Si at the Σ11 (113)[1-10] symmetric tilt grain boundary in bcc W, solute on the W site 1.4 Å away from the interface plane, boundary area of 1.00 nm² per solute atom by DFT-r2SCAN (remark: this method missed its lab check) → segregation energy ΔE_seg from a bulk W substitutional site (negative if bound) -1.09 eV